α-cristobalite SiO2(101) surface with 4.9 single silanol groups per nm², loss peak (mostly the O-H stretch of OH bonded to Hf; the higher in wavenumber of 2 such) in the infrared difference spectrum (after less before, reacting groups only, field normal to the surface, 20 cm-1 line width) of the step Hf-O-H* + AlMe3 → Hf-O-AlMe2* + CH4 (earlier: HfCl4 binds at O-H and loses Cl as HCl, then H2O replaces the grafted group's Cl with OH, releasing HCl (three times)), simulation cell of 1.6 nm² by r²SCAN+rVV10 (remark: not checked against measurements; the product may have lower forms) → IR int. loss (normalized per cell, height-matched single line) 100 km/mol